First-principles data

amorphous In-Ga-Zn-O (In:Ga:Zn = 1:1:4), O atom (neighbours Ga at 1.84 Å (which has 4 O), Ga at 1.88 Å (5 O), Zn at 2.02 Å (5 O), Zn at 2.25 Å (5 O)), quenched, defect-free, sample ID 6, 1 eV broadening applied, energy calibrant: measured ZnO peak
functional: LAK with a full core hole on r2SCAN geometries
remark: such values missed their lab check; a learned potential made the glass
onset of the O K-edge absorption (where the cross-section reaches 0.25 Mb): 532.44 eV
centroid of the O K-edge absorption (over 528 to 548 eV): 539.00 eV
peak energy of the O K-edge absorption (1st of 2 peaks): 535.0 eV
peak energy of the O K-edge absorption (2nd of 2 peaks): 539.3 eV

a free-standing (101) film of 8 cation layers cut from monoclinic (P21/c) ZrO2, with 2 H2O taken up on each face per 42 Å² cell
functional: r2SCAN+rVV10
remark: not checked against measurements; sensitive to the arrangement of H
magnitude of the difference between its faces' vacuum levels: 0.00 eV
change in ionisation energy from the bare film (from the bulk band edge, mean of both faces): 0.92 eV

Ta-site La in amorphous Ta<sub>50</sub>N<sub>32</sub>O<sub>18</sub>, mean of the per-site values
functional: RPBE on r2SCAN geometries
remark: not checked against measurements; a learned potential made the glass; some hops differ from the host atom's; only 2 sites gave a value; sites were chosen for an easy hop of the host's atom
binding energy to a neighbouring Ta vacancy (positive if they attract): 1.26 eV
activation energy of the vacancy hop relative to Ta's own (barrier difference less binding): -2.40 eV

monoclinic HfO<sub>2</sub>, La<sub>Hf</sub>–F<sub>O</sub> pair, ground-state configuration in each charge state
functional: DD-r2SCAN
remark: not checked against measurements
lowest principal value of the elastic dipole (positive if it expands the crystal) (charge 0): 14.1 eV
middle principal value of the elastic dipole (positive if it expands the crystal) (charge 0): 22.5 eV
highest principal value of the elastic dipole (positive if it expands the crystal) (charge 0): 23.8 eV

Al/W-codoped ZrO<sub>2</sub> in the antipolar Pbca phase, 12.5 cation% Al and 6.25 cation% W, zero stress, one Zr<sub>26</sub>Al<sub>4</sub>W<sub>2</sub>O<sub>64</sub> special quasirandom structure (SQS)
functional: r2SCAN+rVV10
volume per cation site: 32.59 Å³

α-Al<sub>2</sub>O<sub>3</sub>, N<sub>O</sub>–Ge<sub>Al</sub> pair, charge +1, spin 1/2, about C1 symmetry, nucleus: Al with 5 O at 1.86 to 1.98 Å and 1 N at 1.92 Å, 1.92 Å from the atom with the most spin
functional: HSE06
remark: the isotropic part lacks core polarization
isotropic ²⁷Al hyperfine coupling a: -21.2 MHz
axial ²⁷Al hyperfine coupling b (A∥ = a + 2b): 1.16 MHz

H<sub>3</sub>PO<sub>4</sub>-promoted cleavage of the Si–F bond by H2O in aqueous Si(OSiH<sub>3</sub>)<sub>3</sub>–F (a model cluster for fluorinated SiO<sub>2</sub>), associative attack at 1 molar etchant, with 3 more water molecules included explicitly
functional: LC-ωPBE-D3(BJ)/SMD//B3LYP-D4
remark: this method missed its lab check
Gibbs energy of the second intermediate relative to the separated reactants (adduct, 25 °C): 50.4 kJ/mol

gas-phase protolysis Co(tmeda)Cl2 + (CH3)2NNH2 → Co(CH3N(CH3)NH)(tmeda)Cl + HCl, tmeda: tetramethylethylenediamine
functional: r2SCAN-D4//ωB97X-D3(BJ)
remark: the same calculation in ωB97M-V missed its lab check on transition metals' reaction enthalpies
reaction enthalpy at 298 K: 102.4 kJ/mol